SrHf(AsO4)2 [C2/m] | DFT-r2SCAN | bulk modulus K 58 GPa
La2Si2O7 [P21/m] | DFT-r2SCAN | bulk modulus K 101 GPa
NiRhSnTe [P21/m] | DFT-r2SCAN | bulk modulus K 126 GPa
LuMgNi4 [F-43m] | DFT-r2SCAN | bulk modulus K 143 GPa
IrSe2 [Pa-3] | DFT-r2SCAN | bulk modulus K 147 GPa
Ti2V2C3 [C2/m] | DFT-r2SCAN | bulk modulus K 214 GPa
AgPo [P63/mmc] | DFT-r2SCAN | bulk modulus K 62 GPa
Ta4NbC5 [P-3m1] | DFT-r2SCAN | bulk modulus K 333 GPa
La2RuRhGe2 [P-4m2] | DFT-r2SCAN | bulk modulus K 73 GPa
MAB phase Mo2AlB2 [Cmmm] | DFT-PBEsol | bulk modulus K 251 GPa
CdIn2GeN4 [Pmn21] | r2SCAN+rVV10 | bulk modulus K 154 GPa
Ti3SnC [Cmcm] | DFT-r2SCAN | bulk modulus K 140 GPa
2H-copper indium oxide [P63/mmc] | DFT-r2SCAN | bulk modulus K 140 GPa
TaPd2 [I4/mmm] | DFT-r2SCAN | bulk modulus K 226 GPa
TlBi2 [P6/mmm] | r2SCAN+rVV10 | bulk modulus K 48 GPa
Ti2GeO6 [P-1] | DFT-r2SCAN | bulk modulus K 77 GPa
SrHf2N3 [P-3m1] | r2SCAN+rVV10 | bulk modulus K 201 GPa
ScOs5Al7 [I4mm] | DFT-r2SCAN | bulk modulus K 202 GPa
Pb2HfO4 [P42/mbc] | DFT-r2SCAN | bulk modulus K 55 GPa
NaY11Zr3TcO24 [P1] | DFT-r2SCAN | bulk modulus K 135 GPa
LiHgSi3B3O12 [P-1] | DFT-r2SCAN | bulk modulus K 96 GPa
Al4GeO8 [C2/m] | DFT-r2SCAN | bulk modulus K 193 GPa
MgAl2GeP4 [I-42m] | DFT-r2SCAN | bulk modulus K 81 GPa
RhIn2Sn [P42/mnm] | r2SCAN+rVV10 | bulk modulus K 88 GPa